## clean Cu(111) vs. amorphous SiO2 with 4.1 OH/nm², initial uptake of trichloro(cyclopentadienyl)hafnium after the inhibitor butanethiol (100 Pa; a full layer wherever it stays), precursor supplied at 10 Pa
transition-state theory on optB88-vdW//r2SCAN+rVV10 (no better than guessing on published processes) results
remark: r2SCAN+rVV10 missed its lab check on sticking probabilities; first steps on ideal surfaces, not a film's selectivity; one patch of a glass that a learned potential made; the limits are for a further step that takes 1 s or no time; the slab has a lower form; this approach missed its lab check on selectivity; uptake on Cu(111) is rough; uptake on SiO2 may be too low
lower limit of log_10[R_uptake(Cu(111))/R_uptake(SiO2)] at 150 °C: -41.5
lower limit of log_10[R_uptake(Cu(111))/R_uptake(SiO2)] at 250 °C: -33.7
log10(uptake rate on Cu(111) / uptake rate on SiO2) at 150 °C, upper limit: -32.3
log10(uptake rate on Cu(111) / uptake rate on SiO2) at 250 °C, upper limit: -26.3